rhombohedral Mg3WO6 in R-3, rhombohedral (temperature: 300, mass of: Mg, mass: 58.7) was studied in Boltzmann equation in r²SCAN+U, with Mg's mass set to 58.7, where its interband tunnelling share of the lattice thermal conductivity at 300 K (Boltzmann equation, r²SCAN+U, modified mass for one element) equals 20.70 %, its four-phonon scattering fraction for heat-carrying phonons at 300 K (BTE, r2SCAN+U, one element's mass changed) equals 7.8 %, its mean free path Λ_50 at which the normalised cumulative κ_lat reaches 0.5 (r²SCAN+U BTE, one element's mass modified, T = 300 K) equals 27.4 nm, its lattice thermal conductivity along the a axis at 300 K from the Boltzmann transport equation using r²SCAN+U, with the mass of one element altered equals 3.27 W/(m K), its lattice thermal conductivity along the b axis at 300 K (BTE, r2SCAN+U) with the atomic mass of one element modified equals 3.27 W/(m K) and its c-axis lattice thermal conductivity at 300 K from the Boltzmann transport equation in r2SCAN+U with the atomic mass of one element modified equals 2.85 W/(m K).